Task: estimate the r2SCAN result for tetragonal Au<sub>2</sub>CuAl (space group P4/mmm).
Answer: density 13.25 g/cm³, mean distance to the nearest neighbour 2.704 Å, lattice constant a 4.323 Å, lattice constant c 3.250 Å and mean distance from the Au site to its 12 nearest neighbours 2.822 Å

Task: estimate the r2SCAN result for hexagonal HfTiZn<sub>4</sub>Al<sub>2</sub> (space group P-6m2).
Answer: density 7.022 g/cm³, mean distance to the nearest neighbour 2.590 Å, lattice constant a 4.196 Å, lattice constant c 8.405 Å and mean distance from the Zn site to its 11 nearest neighbours 2.730 Å

Q: What does PBEsol give for monoclinic MgBi<sub>2</sub>S<sub>6</sub> (space group C2/m)?
A: The density is 4.869 g/cm³, the mean distance to the nearest neighbour is 2.311 Å, the lattice constant a is 13.17 Å, the lattice constant b is 3.947 Å, the lattice constant c is 8.365 Å and the β of the conventional cell is 95.52 °.

Task: estimate the PBEsol result for TaNi5 (space group Cmmm).
Answer: density 11.52 g/cm³, mean distance to the nearest neighbour 2.487 Å, lattice constant a 3.589 Å, lattice constant b 10.58 Å, lattice constant c 3.602 Å and mean distance from the Ta site to its 12 nearest neighbours 2.538 Å